Compound, Space group, Case, Theory, Result, experimental value
rhombohedral BeZn3Te4, "R3m, #160", -, DD-r2SCANH with spin-orbit coupling, calculated band gap 2.65 eV, -
tetragonal TiHf2Si2, "P4/mbm, #127", -, DFT-r2SCAN, mean energy of a set of vacancies 2.90 eV, -
tetragonal In2MgSiP4, "I-42m, #121", -, r2SCAN+rVV10, shear modulus 36 GPa; Young's modulus 93 GPa, -
rhombohedral RhAgS2, "R3m, #160", -, r2SCAN+rVV10, density 6.37 g/cm³; energy above competing phases 27 meV/atom; cohesive energy 4.21 eV/atom, -
rhombohedral Ni2GeSi3(0001) surface, "R3m, #160", sites: 2, "RPA, on RPBE's structures", adsorption energy of CO in the RPA 0.11 eV, -
orthorhombic Lu2BaO4, "Pnma, #62", -, DFT-HSE06, calculated least direct gap 4.69 eV, -
triclinic Mo6LiNa3Se8, "P-1, #2", -, DFT-r2SCAN, formation energy -0.88 eV per atom, -
rhombohedral CdAc3NaO6, "R-3c, #167", -, DFT-r2SCAN, volume 16.1 Å³ per atom, -
orthorhombic Zn3Pt(101) surface, "Pmmn, #59", -, DFT-r2SCAN, surface energy 1.02 J/m², -
rhombohedral Zr5N6F2, "R-3m, #166", -, r2SCAN+rVV10, calculated band gap 1.72 eV, -
trigonal Au4Ag2Pt3(01-13) surface, "P-3m1, #164", -, r2SCAN+rVV10, surface energy 1.46 J/m², -
As2O3, P1, -, DFT-r2SCAN, formation energy -1.26 eV per atom, As2O3 (phase not stated): formation enthalpy = -657 kJ/mol (298 K)